Compound & Space group & System & Method & Result \\
\hline
YRuAl & P-6m2, no. 187 & - & DFT-PBEsol & density of states N(E) averaged over approximately E_F ± 0.2 eV 0.644 states/eV per atom; mean carrier speed at the Fermi energy 4.759 10⁵ m/s; G_Hill 35.55 GPa; Young's modulus E in the Hill approximation 96.08 GPa; C11 189.9 GPa; C12 131.7 GPa \\
Tl2PBi & I-42d, no. 122 & lattice fixed to that of In2PBi & AM05 & density of states N(E) averaged over approximately E_F ± 0.2 eV 0.091 states/eV per atom \\
Ga3SbNAs3 & Amm2 & - & r2SCAN+SOC & density of states N(E) averaged over approximately E_F ± 0.2 eV 0.328 states/eV per atom \\
NbCo3Al2 & P4/mmm, no. 123 & pressure: 5 GPa & v2-sregTM & density of states N(E) averaged over approximately E_F ± 0.2 eV 0.474 states/eV per atom \\
GaAlNAs & P3m1 & - & AM05 & density of states N(E) averaged over approximately E_F ± 0.2 eV 0.071 states/eV per atom \\
VWS4 & Amm2, no. 38 & - & r2SCAN+D3(BJ) & density of states N(E) averaged over approximately E_F ± 0.2 eV 0.169 states/eV per atom; DOS spin polarization near E_F -70.13 %; maximum spin magnetic moment on a single atom 0.936 μ_B \\
molybdenum diarsenide & C2/m, no. 12 & +4.5% [001] uniaxial strain & r2SCAN+D3(BJ) & density of states N(E) averaged over approximately E_F ± 0.2 eV 0.240 states/eV per atom; strain energy per atom 23.72 meV per atom; uniaxial stress (+ tensile, − compressive) 10.28 GPa \\
Ta2WTi3 & Amm2, no. 38 & - & DFT-HSE06 & density of states N(E) averaged over approximately E_F ± 0.2 eV 0.901 states/eV per atom \\